Computed values

We ran r2SCAN on GaGeMgN₃ [No. 156] and found that its mass per unit volume is 4.96 g/cm³, its energy above the lowest-energy combination of other phases is 64 meV per atom and its cohesive energy is 4.44 eV per atom.